DFT results

compound & system & method & shortest Pt–Pt bond [Å] & max. Pt-Pt bond distance [Å] & substrate–adsorbate bond distance d(Pt–F) [Å] \\
\hline
clean Pt(111) & surface Pt atom (bonded to 9 Pt, and to F of the adsorbate; 0.1 Å above the adsorbate-free surface's top heavy atom) beside adsorbed atomic F, coverage 0.94 × 10¹⁴ cm⁻² & r²SCAN+rVV10 & 2.80 & 2.81 & 1.95 \\